| Crystal | Space group | Case | Functional | Remark | Result |
|---|---|---|---|---|---|
| Ag₂Br₆MnSn | #148 | - | GGA-PBEsol | - | density 5.298 g/cc; average nearest-neighbour interatomic distance 2.704 Å; unit cell dimension a 7.075 Å; lattice constant c 18.84 Å; mean nearest-neighbour (NN) distance of silver for a coordination number of 6 2.848 Å |
| CdMg5O6 | Cm | - | LDA | doubtful | hole conductivity effective mass (directional harmonic mean) 2.385 m_0 |
| Bi₃Ca₄O₁₄Sb | #12 | - | GGA-PBEsol | - | E_form -1.9 eV per atom |
| BaMgAuZn | R3m | - | GGA-PBEsol | - | density of states N(E) averaged over approximately EF ± 0.4 eV 0.580 states/eV per atom |
| AuCo₃Sn₂ (10-10) | #164 | slab thickness = 14.9 Å | r²SCAN+rVV10 | - | work function φ 4.5 eV |
| B₂CRh₂Y (100) | #139 | slab thickness = 7.5 Å | GGA-PBEsol | - | surface energy σ 2.1 J/m2 |
| Ca₂CuNi₃Si₂ | #156 | - | GGA-PBEsol | - | density of states N(E) averaged over approximately EF ± 0.2 eV 0.508 states/eV per atom; polycrystalline shear modulus in the Voigt-Reuss-Hill approximation 44.40 GPa; polycrystalline Young's modulus (Hill) 113.3 GPa; single-crystal elastic constant C11 215.6 GPa; single-crystal elastic constant C12 77.97 GPa; single-crystal elastic constant C13 27.39 GPa |
| KHBr2 | P63/mmc | neutral H interstitial, 32-atom cell | HSE06 | - | greatest distance moved by any host atom 2.525 Å |
| CSb₃Zr₅ | #193 | sodium-on-zirconium substitution (17-fold site), site fraction 1/20 | r²SCAN+SOC | - | energy of substitution 1.7 eV |
| AuBa₂Cu (11-20) | #160 | slab thickness = 9.1 Å | SevenNet-0 (machine-learned potential) | - | surface energy σ 0.3 J/m2 |
| AsBaBi₂ | #12 | - | r²SCAN | - | mean nearest-neighbour (NN) distance of arsenic for a coordination number of 2 2.630 Å; mean nearest-neighbour (NN) distance of bismuth for a coordination number of 2 2.926 Å |
| S₂V₃ | - | titanium-on-vanadium substitution (13-fold site) in a sheet, 6.67% Ti doping | HSE06 | - | density of states N(E) averaged over approximately EF ± 0.4 eV 0.494 states/eV per atom |